PBE predicts that a neutral H interstitial in WC-type NbN (P-6m2) (under -0.8% of biaxial strain in the (0001) plane, 36-atom cell) has a DOS near EF (about ±0.4 eV) of 0.092 states/eV per atom. r²SCAN gives a (110)-oriented surface of ZnSe (zinc monoselenide) (12.0 Å slab) an E_vac − E_VBM of 5.95 eV. Experimentally, it has an ionisation energy of 6.82 eV ((110) face, photothreshold). LDA predicts that cubic GeCSn14 (F-43m, #216) (remark: doubtful: it includes the strain energy of another functional's geometry) has a ΔE_mix vs. P-43m GeSn7 and P-43m CSn7 of 13.70 meV atom⁻¹. MACE-MPA-0 (machine-learned potential) predicts that a (11-20)-oriented delafossite LaCuO2 surface (5.8 Å slab) has a surface energy σ of 0.82 J/m².